Simulation summary

When the (010) surface plane of ordered InP0.4Sb0.6 in Immm, no. 71 (thickness t = 11.5 Å) is calculated with HISS (remark: doubtful: it includes the strain energy of another functional's geometry), the γ_surf is 0.2 J/m².

When the (100) surface of CaPd2GaGe in P4/nmm (4.2 Å film) is calculated with vdW-DF-cx (remark: doubtful: it includes the strain energy of another functional's geometry), the γ_surf is 1.2 J/m².

When the (010) surface plane of Ag6Au2Sb in Immm, no. 71 (thickness t = 13.0 Å) is calculated with PET-MAD-S 1.6 (machine-learned potential), the γ_surf is 1.0 J/m².

We ran r²SCAN on the (010) surface plane of BaBr2O6 in C2/c, no. 15 (thickness t = 8.1 Å) and found that its γ_surf is 0.3 J/m².

We ran r2SCAN+SOC on the (101) surface plane of CuGa4Pt in P4/mmm, no. 123 (thickness t = 6.7 Å) (remark: doubtful: it includes the strain energy of another functional's geometry) and found that its γ_surf is 1.0 J/m².

We ran PET-OMat-S (machine-learned potential) on the (110) surface of Ti3Ru2Pt in P4/mmm (8.8 Å film) and found that its γ_surf is 1.8 J/m².

When the (10-10) surface plane of GeTi2 in P6_3/mmc, no. 194 (thickness t = 11.6 Å) is calculated with r²SCAN, the γ_surf is 2.2 J/m².

When the (100) surface plane of Au2Pd5Te in I4/mmm, no. 139 (thickness t = 4.1 Å) is calculated with r²SCAN, the γ_surf is 1.2 J/m².

When the (100) surface plane of Ag2Br2Cl3Cs3 in I4/mmm, no. 139 (thickness t = 7.7 Å) is calculated with BEEF-vdW (remark: doubtful: it includes the strain energy of another functional's geometry), the γ_surf is 0.2 J/m².

When the (11-20) surface plane of GeS2Sc3 in P-3m1, no. 164 (thickness t = 3.7 Å) is calculated with PBEsol, the γ_surf is 1.2 J/m².

We ran PBEsol on the (001) surface plane of InLaSc in P4/nmm, no. 129 (thickness t = 7.8 Å) and found that its γ_surf is 0.6 J/m².

When the (010) surface plane of As2Cs2In2O in C2/m, no. 12 (thickness t = 10.8 Å) is calculated with HSE06, the γ_surf is 0.4 J/m².